Computed values

r2SCAN gives the (010) facet of monoclinic Ni5Ir [No. 8] (5.1 Å thin film) a density of states within about 0.2 eV of the Fermi level of 0.949 states/eV per atom, a spin polarisation near the Fermi level of -70.01 % and a largest spin moment on one atom of 1.054 μB.
LDA predicts that the (100) facet of orthorhombic ordered NiGe0.25Si0.75 [No. 31] (8.3 Å thin film) has a density of states within about 0.2 eV of the Fermi level of 0.434 states/eV per atom.
WC predicts that the (110) facet of tetragonal Mn2CrSi [No. 123] (3.9 Å thin film) (remark: doubtful: the average over energy may be far from the value at the Fermi level itself, and can even change the other way) has a density of states within about 0.2 eV of the Fermi level of 0.743 states/eV per atom.
rev-vdW-DF2 gives a slab model of the (10-10) surface of Pd2LaMgGe2 (roughly 8 angstroms thick, using the ordered phase's crystallographic axes, outermost palladium atoms replaced by platinum) a density of states within about 0.2 eV of the Fermi level of 0.436 states/eV per atom.